Calculated properties

formula, space group, system, functional, remark, valence band maximum below the vacuum level [eV]
(001)-oriented K2HgCl4 surface, "C2/m, monoclinic", film thickness 6.9 Å, DFT (PBEsol), -, 5.94
(010)-oriented PbSnS2 surface, "C2/m, monoclinic", film thickness 4.1 Å, hybrid DFT (HSE06), -, 5.16
Ga2SeS, -, two-dimensional (2D) nanosheet, vdW-DF-cx, -, 6.05
ZrS2Br2, -, "neutral vacant S site (site 2 of 2) in a sheet, periodic cell with 30 atoms", r2SCAN+D3(BJ)-ATM, doubtful, 6.40
(001)-oriented SnGe2 surface, "C2/m, monoclinic", 8.2 Å film with H-terminated surfaces, r2SCAN+rVV10, -, 4.39
(010)-oriented LuO2 surface, "C2/m, monoclinic", film thickness 3.6 Å, hybrid DFT (HSE06), -, 5.80
Na4InBr5, -, "(100)-cut slab, ~14 Å slab cut parallel to {310} of the cubic parent structure, with Ag occupying the outermost Na sites", DFT (r2SCAN), -, 4.69
(010)-oriented RuPSe surface, "P21/c, monoclinic", film thickness 11.8 Å, hybrid DFT (HSE06), -, 5.01
(10-10)-oriented SrNiO3 surface, "P63mc, hexagonal", film thickness 13.9 Å, SOGGA, -, 3.97
ScSe2, -, "neutral vacant Se site (4-fold site) in a sheet, periodic cell with 36 atoms", r2SCAN+D3(BJ), -, 6.17
(100)-oriented Cs2ZnSnTe4 surface, "I-42m, tetragonal", film thickness 4.5 Å, DFT (PBEsol), -, 5.13
Hg2ZnSTe2, I-4m2, "(100) surface, 8.7 Å film", r2SCAN+D3(BJ)-ATM, -, 5.22
rock-salt SrS, Fm-3m, "(001) surface, 9.0 Å film", DFT (LDA), -, 4.75
(11-20)-oriented CsRbO surface, "R3m, rhombohedral", film thickness 10.3 Å, DFT (PBEsol), -, 2.26
(010)-oriented HgZn2Te3 surface, "Imm2, orthorhombic", film thickness 6.6 Å, DFT (LDA), -, 5.05
(11-20)-oriented NiPtO3 surface, "R-3, rhombohedral", film thickness 5.1 Å, HISS, not the ground state, 7.59
(11-20)-oriented KIrSe2 surface, "R-3m, rhombohedral", film thickness 11.6 Å, DFT (LDA), -, 3.79
(110)-oriented Cu2HgGeS2Se2 surface, "Fmm2, orthorhombic", film thickness 11.2 Å, hybrid DFT (HSE06), -, 5.64
Y2Ge3N4O3, -, "(100)-cut slab, thickness ≈ 8 Å, indices referred to the ordered cell, Sb substituted for the outermost N", HSE03, -, 4.32
(100)-oriented Hg2Zn3Se5 surface, "Imm2, orthorhombic", film thickness 6.2 Å, HISS, -, 6.38
(11-20)-oriented LaSeF surface, "P63/mmc, hexagonal", film thickness 4.2 Å, DFT (PBEsol), -, 5.89
(010)-oriented Bi3SeS3 surface, "P21/m, monoclinic", film thickness 7.7 Å, hybrid DFT (HSE06), -, 4.82
SiTe2, -, "neutral Te vacancy (site 2 of 2) in a sheet, 24-atom cell", DFT (r2SCAN), -, 5.37
Cs2HgClBr3, Immm, "(100) surface, 10.9 Å film", BEEF-vdW, -, 5.54